ordered BaCaZn0.5Cd0.5 (Pm) | DFT (r2SCAN) | ΔH_mix relative to BaCaZn (Cmcm) and BaCaCd (Cmcm): 6.460 meV/atom